Calculated properties

## Zn5Ag3Al4 (Cm, monoclinic)
SevenNet-l3i5 (machine-learned potential) results
remark: doubtful: the cell and its end members may not have kept one structure
ΔH_mix relative to Ag2Al (Cmcm) and Zn2Al (Cmcm): -14.26 meV atom⁻¹